DFT (r2SCAN) predicts that the RhCu5Al6 (010) surface (Cmmm, No. 65) (6.3 Å thick) has a surface energy of 1.2 J m-2.

BEEF-vdW predicts that a neutral nickel-site vacancy (VNi) in σ-nickel(II) pyrophosphate (supercell size: 44 atoms, reference: pure elements) (remark: not the ground state; doubtful: it includes the strain energy of another functional's geometry) has a defect formation energy of 3.1 eV.

EAM (force field) predicts that Ti8Ta4Co3Ni (I4/mmm) has a Hill-averaged shear modulus GH of 35.37 GPa, a Young's modulus E in the Hill approximation of 96.95 GPa, a highest Gamma-point phonon wavenumber of the calculated cell of 273.9 1/cm, a ν (Hill average) of 0.370, a polycrystalline longitudinal elastic wave velocity vl of 4.458 km s⁻¹ and a shear sound speed (polycrystalline) of 2.023 km s⁻¹.

EAM (force field) gives Fe3PtPd2 (Pmmm, No. 47) a lowest zone-centre optic mode frequency (negative when imaginary) of 64.19 1/cm.

SevenNet-0 (machine-learned potential) gives Ni2HfGe2 (I4/mmm, No. 139) a bulk modulus K of 161 GPa.

r2SCAN+SOC gives the TaNbSn (100) surface (I4mm, No. 107) (7.0 Å thick) a work function Φ of 4.0 eV.

DFT (r2SCAN) gives the SrZn2In (11-20) surface (R3m, No. 160) (4.4 Å thick) a mean NN distance of 2.797 Å, a film thickness measured between the outermost atomic centers of 2.613 Å and a shortest interatomic distance of 2.493 Å.

MS-PBEl gives a cadmium dopant on a tin site (CdSn) (7-fold site) in Pt3Sn2 (Cmcm, No. 63) (1-in-12 replacement) (remark: doubtful: it includes the strain energy of another functional's geometry) a ΔE_sub of 1.3 eV.

HSEsol predicts that an antimony dopant on a niobium site (SbNb) in A15 Nb3Au (8.33% Sb doping) has a density of states N(E) averaged over approximately EF ± 0.4 eV of 0.738 states/eV per atom.

DFT (PBEsol) gives a neutral platinum-site vacancy (VPt) in FePtPd2 (P4/mmm, No. 123) (cell size N_atoms = 32) a mean radial displacement of the defect's first coordination shell (positive outward) of -0.050 Å and a maximum displacement of a host atom from its unrelaxed position of 0.077 Å.

DFT (PBEsol) gives LaCoC2 (Cc, No. 9) a cell volume per atom of 13 Å3/atom.

SOGGA gives a neutral silicon-site vacancy (VSi) (next to 8 Co and 2 Ni) in Co3NiSi2 (Pmn21, No. 31) (supercell size: 24 atoms, reference: pure elements) (remark: doubtful: it includes the strain energy of another functional's geometry) a defect formation energy of 4.1 eV.

rev-vdW-DF2 predicts that the In2AlN2As (100) surface (Imm2, No. 44) (5.5 Å thick) has an EA of 4.8 eV.

rSCAN gives a neutral gold-site vacancy (VAu) in La2AuSb4 (P-4m2, No. 115) (supercell size: 28 atoms, reference: pure elements) (remark: doubtful: it includes the strain energy of another functional's geometry) a defect formation energy of 1.1 eV.

sX-LDA predicts that the InAlPAs (010) surface (Cm, No. 8) (6.1 Å thick) has a calculated minimum vertical band gap of 0.901 eV.

vdW-DF3-opt2 gives Ge2S3Se (Cm, No. 8) a formation energy of -0.3 eV atom⁻¹.